When zirconium silicate (ZrSiO4) (P321) (at the lattice parameters of GeSiO4) is calculated with PBE0@PBE, the calculated min. direct gap is 7.089 eV.
As measured, W0.5Mo0.5S2 (alloy, P63/mmc) has a smallest direct gap of 1.86 eV (300 K, A exciton transition energy, exciton binding not added). We ran GFN1-xTB (tight binding) on ordered W0.5Mo0.5S2 (R3m) (remark: doubtful: it relaxed to a cell whose proportions differ from the given one's by over 8%) and found that its calculated min. direct gap is 1.188 eV.